At the DFT (r2SCAN) level, neutral Va_K in CsKNaP [P3̄m1] (32-atom supercell) shows a mean outward shift of the defect site's first shell of neighbours of -0.135 Å and a largest shift of a host atom of 0.387 Å.

At the EAM (force field) level, AlTi₈ [I4/mmm] shows a bulk modulus of 106 GPa.

At the hybrid DFT (HSE06) level, Li_Au (next to 8 Au, 3 In and 1 Pd) in Au₃In₂Pd [C2/m] (sublattice concentration 1/18) shows a density of states within about 0.4 eV of the Fermi level of 0.250 states/eV per atom.

At the DFT (r2SCAN) level, AgCuPt₁₂Zr₂ [I4/mmm] shows a calculated band gap of 0.00 eV.

At the DFT (PBEsol) level, neutral Ru_P in P₂RuSc₆ [P31m] (27-atom supercell, elemental reference states) shows a formation energy of 2.48 eV.

According to DFT (PBEsol), AlB2P2As [C2] has a mean electron effective mass of 0.30 electron masses.

At the DFT (PBEsol) level, AlHfIr₂Sr [I4̄m2] shows a density of states within about 0.2 eV of the Fermi level of 0.490 states/eV per atom, a shear modulus (Hill average) of 40.81 GPa, a Young's modulus (Hill average) of 110.4 GPa, an elastic constant C11 of 161.6 GPa, an elastic constant C12 of 98.07 GPa and an elastic constant C13 of 103.9 GPa.

According to DFT (r2SCAN), a neutral N vacancy (site 3 of 4) in Sc5In3N8 [Pmmm] (32-atom cell) has a mean outward shift of the defect site's first shell of neighbours of 0.048 Å and a largest shift of a host atom of 0.142 Å.

At the DFT (PBEsol) level, Fe₃Ge₂ (101̄1) [R3̄m] (film thickness 8.3 Å) shows a mean distance to the nearest neighbour of 2.403 Å, a distance between the film's outermost nuclei of 7.491 Å and a shortest distance between two atoms of 2.348 Å.

According to DFT (r2SCAN), neutral Caᵢ in Ba₂BiCa₂OP [I4mm] (35-atom supercell, elemental reference states) has a formation energy of 2.47 eV.

According to hybrid DFT (HSE06), Fe substituting for Pb (3-fold site) in Pb3O4 [P42/mbc] (1 in 12) has a calculated gap between filled and empty levels of 1.512 eV, a net spin moment of the cell of 4 μB and a largest spin moment on one atom of 3.611 μB.

At the hybrid DFT (HSE06) level, neutral Hᵢ in F₆HgMn [R3̄] (32-atom supercell) (remark: doubtful) shows a calculated widest gap near the Fermi level of 2.719 eV.

At the PBEsol+D3(BJ) level, ordered Cd₀.₅Hg₀.₅S (010) [Pmc2₁] (film thickness 21.5 Å) shows a calculated band gap of 0.59 eV.

According to hybrid DFT (HSE06), C₇Ge₃HfSi₃ [Cm] (remark: doubtful: it includes the strain energy of another functional's geometry) has an energy of mixing from HfSi6C7 and HfGe6C7 in the Imm2 structure of 2.784 meV/atom.

According to DFT (r2SCAN), Cs₂Ni₃S₄ (110) [Fmmm] (film thickness 10.1 Å) has an ionization potential of 3.58 eV.

According to HISS, Au₈CuGe₂ (010) [C2/m] (film thickness 10.6 Å) has a work function of 4.91 eV.

At the HISS level, CsN₉Sr [C2/c] shows a calculated widest gap near the Fermi level of 5.767 eV and a calculated gap between filled and empty levels of 5.767 eV.

According to rMS-RPBEl, a (101̄0)-oriented film of Pd₃Ta (approximately 14 Å in thickness, {10-10}-oriented in the parent hexagonal frame, gold in place of the outermost palladium) has a density of states within about 0.2 eV of the Fermi level of 0.600 states/eV per atom.

According to DFT (PBEsol), ordered Mg₀.₇₅Zn₀.₂₅HfN₂ [C2] (remark: doubtful: it relaxed to a cell whose proportions differ from the given one's by over 8%) has a volume of 13.7 Å³ per atom.

According to DFT (r2SCAN), a (100)-oriented surface of zircon-type praseodymium chromate(V) (film thickness 3.6 Å) has an ionization potential of 4.58 eV.

According to DFT (PBEsol), Ir_V in palmierite-type barium orthovanadate (sublattice concentration 1/8) has a substitution energy of 8.61 eV.

According to hybrid DFT (HSE06), Sc₂SiTe₅Y₃ [C2/m] (remark: doubtful: it includes the strain energy of another functional's geometry) has a formation energy of -1.45 eV per atom.

At the SevenNet-l3i5 (machine-learned potential) level, Al substituting for Zn (site 3 of 3) in Sr4PdZn3 [Pmm2] (1 in 12) shows a substitution energy of 0.12 eV.

At the PET-OMat-S (machine-learned potential) level, Sc_Ti in orthorhombic calcium titanate (sublattice concentration 1/8) shows a substitution energy of 0.97 eV.

According to HISS, BiKTe₂ [R3̄m] has a calculated band gap of 1.78 eV.

At the r2SCAN+D3(BJ) level, neutral Zr_Hf (site 2 of 4) in ordered Hf₀.₈Zr₀.₂S₀.₂Se₁.₈ [P3m1] (45-atom supercell) shows a calculated widest gap near the Fermi level of 0.710 eV and a calculated gap between filled and empty levels of 0.710 eV.

At the DFT (r2SCAN) level, a (010)-oriented film of AgCa₆Pd₅ (t_film ≈ 15 Å, surface ∥ parent {110}_cubic) shows a work function of 2.81 eV.

According to mBEEF, the (10-11) surface of HfFe6Sn6 [P6/mmm] (12.2 Å film) (remark: not the ground state) has a net magnetic moment of 1.14 μB per atom.

According to HISS, Pt2AgGa2 [P4/mbm] has a density of states within about 0.2 eV of the Fermi level of 0.160 states/eV per atom.

At the DFT (r2SCAN) level, Ta3Si4 [I4/mmm] shows a lattice constant a of 3.319 Å, a lattice constant c of 19.27 Å, a density of 10.25 g/cm³, a mean distance to the nearest neighbour of 2.698 Å and a mean distance from Ta to its 10 nearest neighbours of 2.742 Å.

At the DFT (PBEsol) level, Fe₂Ni₃Pt₅ [C2/m] shows a calculated band gap of 0.00 eV.

According to HISS, ordered ScAs₀.₅Sb₀.₅ [P6₃/mmc] (remark: doubtful) has a density of states within about 0.4 eV of the Fermi level of 0.100 states/eV per atom.